Simulation summary

According to DFT (r2SCAN), MgTaN₂ (space group P6₃/mmc) has a mean atomic volume of 10.3 Å^3/atom.
According to DFT (r2SCAN), PdGeTeO₆ (space group P312) has a mean atomic volume of 11.4 Å^3/atom.